Simulation summary

*CHC → *C2 + *H on the Al/Ru-terminated RuAl(110) facet by optB88-vdW//rev-vdW-DF2 (remark: not checked against measurements) => reaction energy at infinite separation of the adsorbed species 0.31 eV
CH₃CH₂I(ads) → C₂H₅(ads) + I(ads) on MeCp-covered Rh(111) (1.9 MeCp/nm²), slab area 1.57 × 10⁻¹⁴ cm² per cell by RPBE//rev-vdW-DF2 (remark: not checked against measurements) => reaction energy at infinite separation of the adsorbed species -1.24 eV